Calculated properties

ωB97M-V/SMD//B3LYP-D4 run on hydrolytic cleavage of the germanium–silicon bond of the SiGe model compound GeH2(SiH3)-SiH3 by H2O in an aqueous medium, model with 4 extra explicit waters, reacting directly in pure water without forming an adduct (remark: this method missed its lab check; a structure keeps a stray imaginary mode; ωB97M-V's barriers for Ge and SiGe are far above those from measured etch rates) finished: gas-phase electronic energy component of the Gibbs free energy of activation at 25 °C = 248.4 kJ/mol, continuum solvation contribution to ΔG‡ at 25 °C = -89.5 kJ/mol, zero-point energy contribution to the Gibbs free energy of activation at 25 °C = -4.8 kJ/mol, thermal enthalpy contribution to the Gibbs free energy of activation at 25 °C = 3.9 kJ/mol, −TΔ‡S (25 °C) = 38.9 kJ/mol